Simulation summary

With DFT-r2SCAN, we obtain for Cu migration along the hcp Ru (10-12)[1-210] symmetric tilt GB (remark: this method missed its lab check) a diffusion activation energy along [1-210], including any defect formation of 3.65 eV and a diffusion activation energy along [10-1-1], including any defect formation of 3.93 eV.

With RPBE, we obtain for Rh self-diffusion along the Σ5 (310)[001] symmetric tilt boundary in fcc Rh (remark: the same calculation in r2SCAN missed its lab check) a diffusion activation energy along [001], including any defect formation of 1.24 eV, a diffusion activation energy along [1-30], including any defect formation of 1.22 eV and an activation energy difference relative to bulk diffusion, along the easiest direction of -2.22 eV.

With DFT-r2SCAN, we obtain for Ru self-diffusion along the coincidence interface of Ru(0001) with N-terminated WC-type TaN(0001) (periodic interface cell with 16:13 surface cells, 13.9° between the lattices, TaN strain 2.2% × 2.2%) (remark: this method missed its lab check; an idealized interface) a diffusion activation energy along [2-1-10], including any defect formation of 2.40 eV, a diffusion activation energy along [01-10], including any defect formation of 2.40 eV and an activation energy difference relative to bulk diffusion, along the easiest direction of -2.86 eV.

Calculations on Ag self-diffusion in bulk fcc Ag with DFT-PBEsol (remark: the same calculation in r2SCAN missed its lab check) yield a diffusion activation energy Q, including any defect formation of 1.72 eV.

With DFT-PBEsol, we obtain for O diffusion along the Σ3 (112)[1-10] symmetric tilt grain boundary in bcc Mo (remark: the same calculation in r2SCAN missed its lab check) a diffusion activation energy along [1-10], including any defect formation of 0.98 eV and a diffusion activation energy along [11-1], including any defect formation of 1.27 eV.

With DFT-PBEsol, we obtain for self-diffusion along the Σ9 (114) symmetric [1-10] tilt boundary of an fcc Ir bicrystal (remark: the same calculation in r2SCAN missed its lab check) a diffusion activation energy along [1-10], including any defect formation of 2.45 eV, a diffusion activation energy along [22-1], including any defect formation of 3.32 eV and an activation energy difference relative to bulk diffusion, along the easiest direction of -2.25 eV.

With RPBE, we obtain for self-diffusion along the Σ9 (221) symmetric [1-10] tilt boundary of an fcc Cu bicrystal (remark: the same calculation in r2SCAN missed its lab check) a diffusion activation energy along [1-10], including any defect formation of 0.78 eV, a diffusion activation energy along [11-4], including any defect formation of 0.78 eV and an activation energy difference relative to bulk diffusion, along the easiest direction of -0.91 eV.

Calculations on O diffusion in bulk fcc Al with RPBE (remark: the same calculation in r2SCAN missed its lab check) yield a diffusion activation energy Q, including any defect formation of 1.01 eV.

With DFT-PBEsol, we obtain for O diffusion along the coincidence interface of Cu(111) with Ti-terminated TiN(111) (matched at 4:3 surface cells, rotated by 30°, TiN strained by -2.4% and -2.4%) (remark: the same calculation in r2SCAN missed its lab check; an idealized interface) a diffusion activation energy along [-101], including any defect formation of 0.75 eV, a diffusion activation energy along [1-21], including any defect formation of 0.75 eV, an activation energy difference relative to bulk diffusion, along the easiest direction of 0.18 eV and a difference between grain-boundary and bulk activation energies plus segregation energy (lowest-barrier direction) of -2.87 eV.

With RPBE, we obtain for Rh self-diffusion along the coincidence interface of Rh(111) with Ti(0001) (heterointerface cell of 16:13 surface cells at 13.9°, Ti lattice strained to fit by 1.6% and 1.6%) (remark: the same calculation in r2SCAN missed its lab check; an idealized interface; metastable, as the host can rebuild around the defect; a lower path may exist) a diffusion activation energy along [-101], including any defect formation of 2.88 eV and a diffusion activation energy along [1-21], including any defect formation of 2.88 eV.

With DFT-r2SCAN, we obtain for Cr grain-boundary diffusion in fcc Au along the Σ5 (310)[001] symmetric tilt boundary (remark: this method missed its lab check; may depend on the cell's width) a diffusion activation energy along [001], including any defect formation of 0.85 eV.

Calculations on Ta self-diffusion in bulk bcc Ta with DFT-PBEsol (remark: the same calculation in r2SCAN missed its lab check) yield a diffusion activation energy Q, including any defect formation of 3.84 eV.

Calculations on F diffusion along the Σ3 (112)[1-10] symmetric tilt grain boundary in bcc W with DFT-PBEsol (remark: the same calculation in r2SCAN missed its lab check) yield a diffusion activation energy along [1-10], including any defect formation of 1.30 eV, a diffusion activation energy along [11-1], including any defect formation of 1.22 eV, an activation energy difference relative to bulk diffusion, along the easiest direction of 0.18 eV and a difference between grain-boundary and bulk activation energies plus segregation energy (lowest-barrier direction) of -0.84 eV.

Calculations on O atom migration along the coincidence-matched Rh(111)/TiN(111) heterointerface with Ti-terminated TiN (periodic interface cell with 16:13 surface cells, 13.9° between the lattices, TiN strain -0.4% × -0.4%) with DFT-PBEsol (remark: the same calculation in r2SCAN missed its lab check; an idealized interface) yield a diffusion activation energy along [-101], including any defect formation of 1.29 eV, a diffusion activation energy along [1-21], including any defect formation of 1.29 eV, an activation energy difference relative to bulk diffusion, along the easiest direction of -0.19 eV and a difference between grain-boundary and bulk activation energies plus segregation energy (lowest-barrier direction) of -3.10 eV.

Calculations on H diffusion along the coincidence interface of Ru(0001) with Ti-terminated TiN(111) (periodic interface cell with 16:13 surface cells, 13.9° between the lattices, TiN strain 0.3% × 0.3%) with DFT-PBEsol (remark: the same calculation in r2SCAN missed its lab check; an idealized interface) yield a diffusion activation energy along [2-1-10], including any defect formation of 0.69 eV, a diffusion activation energy along [01-10], including any defect formation of 0.69 eV, an activation energy difference relative to bulk diffusion, along the easiest direction of 0.11 eV and a difference between grain-boundary and bulk activation energies plus segregation energy (lowest-barrier direction) of -0.39 eV.

Calculations on Cu self-diffusion along the coherent interface of Cu(111) with two sheets of h-BN (matched at 1:1 surface cells, rotated by 0°, BN strained by 0.7% and 0.7%) with r²SCAN+rVV10 (remark: the same calculation in r2SCAN missed its lab check; an idealized interface) yield a diffusion activation energy along [-101], including any defect formation of 1.46 eV, a diffusion activation energy along [1-21], including any defect formation of 1.46 eV and an activation energy difference relative to bulk diffusion, along the easiest direction of -0.62 eV.